Simulation summary

Calculations on Ir2TiHf (P4/mmm, tetragonal) (superlattice with a 1 + 1 repeat) with vdW-DF3-opt1 yield a density of states within about 0.4 eV of the Fermi level of 0.905 states/eV per atom.

With PBEsol, we obtain for K2CeI5Br (Cm) (remark: doubtful) a hole mass (harmonic mean over directions) of 1.194 m_e.

With PET-OMat-S (machine-learned potential), we obtain for PdPtFe2Si2 (P4mm, tetragonal) a bulk modulus of 183 GPa.

With r2SCAN, we obtain for TiTaSi2 (P2_1/m, monoclinic) (superlattice with a 4 + 4 repeat) a density of 7.925 g/cm³, a mean distance to the nearest neighbour of 2.481 Å, a lattice constant a of 6.472 Å, a lattice constant b of 3.698 Å, a lattice constant c of 9.979 Å and a β of the conventional cell of 90.02 °.